DFT results

According to HSE06+D3(BJ), HfSnSe3Te [P3m1] has an average DOS within approximately ±0.2 eV of the Fermi level of 0.068 states/eV per atom. At the SevenNet-l3i5 (machine-learned potential) level, ordered PbS0.25Se0.25Te0.5 [#156] shows a cell volume per atom of 40 A^3/atom. According to DFT (LDA), B$_2$NP [R3m] (remark: doubtful: it includes the strain energy of another functional's geometry) has an enthalpy of formation of -0.5 eV atom⁻¹. At the rSCAN level, ordered Zr$_3$In$_{0.5}$Al$_{0.5}$ [Pm$\bar{3}$] shows a cell volume per atom of 22 A^3/atom.